Computed values

| compound | system | theory | Zn-O Wiberg bond order (bond to the leaving group) |
|---|---|---|---|
| first transition state in the aqueous cleavage of the Zn-O bond of Zn(OH)(H2O)2-OSn(OH)3 (a cluster model of an oxide of In, Ga, Zn or Sn, such as IGZO or ITO) by F⁻ | 3 further explicit waters, etchant at 1 mol/L, a path on which the metal first binds the new group; at this point: Zn-F forms | ωB97M-V/SMD//B3LYP-D4 | 0.17 |